{"compound": "ZrS2-supported ZrSSe layer (S-Zr-Se bottom to top) in the registry halfway between AbC AbC and AbC BcA", "system": "sites lettered from the bottom, anions in capitals, strained to a common lattice", "method": "DFT (LDA)", "remark": "not checked against measurements", "energy relative to AbC AbC stacking [meV per unit cell]": 31.98, "interlayer spacing between the facing atomic planes [Å]": 2.937, "electrostatic potential step (vacuum above minus below) [mV]": -41.8}
{"compound": "pristine (110) facet of Ta", "system": "ordered monolayer of the alkyne C6H10 (R-C≡CH → RCC* + ½ H2, R = butyl), 4.35 molecules per nm², 1 per cell", "method": "rev-vdW-DF2", "remark": "this kind of calculation missed its lab check", "monolayer thickness (from the uncoated surface's top atom to the molecules', not counting H) [Å]": 5.8}
{"compound": "amorphous phase of In-Ga-Zn-O with 10:1:1 cation stoichiometry", "system": "O atom (bonded to 3 In at 2.09 to 2.12 Å), defect-free, quenched sample 6", "method": "DFT-r2SCAN", "remark": "such values missed their lab check; a learned potential made the glass", "quadrupole coupling C_Q of ¹⁷O [MHz]": 4.94, "field-gradient asymmetry η": 0.49}
{"compound": "surface reaction CO2(a) → CO(a) + O(a) on Ru(10-15) at a pre-existing CO coverage of 8.9 nm⁻²", "system": "1.35 nm² cell", "method": "RPBE//rev-vdW-DF2", "remark": "the layer rearranges into a higher form than its reference, and a lower one may exist; the search may have missed a lower arrangement of the layer; the reactant is unbound in this method, so this means little", "activation barrier from the adsorbed reactant [eV]": 0.70}